DFT results

With ωB97M-V/SMD//B3LYP-D4 with no outer waters, we obtain for [Ti(C₃H₂O₄)₂(OH)₂]²⁻ dissolved in water (octahedral, singlet, ligand bound by 4 carboxyl O; ligand, in any protonation state: malonate) a lowest Wiberg bond order from Ti to the ligand's carboxyl O of 0.43, a highest Wiberg bond order from Ti to the ligand's carboxyl O of 0.52 and a Wiberg bond order from Ti to hydroxide of 0.97.